First-principles data

| Crystal | Case | Theory | Remark | Thermodynamically stable charge state with the Fermi level at the Si valence band maximum [e] | Thermodynamically stable charge state for EF at the Si CBM [e] |
|---|---|---|---|---|---|
| carbon substituting for silicon with added hydrogen close to the interface between SiO₂ and Si(001) | 3.8 Å into the Si from interface 1 | TASK | one site in one model; shallow levels aren't counted | 0.00 | -1 |
| an N vacancy near the interface of Si3N4 on Si(111) | 2.2 Å into the amorphous Si3N4 from interface 2, at a site bonded to 3 Si | HISS | one site in one model; shallow levels aren't counted | 1 | -1 |